Calculated properties

Calculations on AlRh intermetallic in I4_1/amd, #141 with SG4 yield a volume of 13.6 Å³ per atom.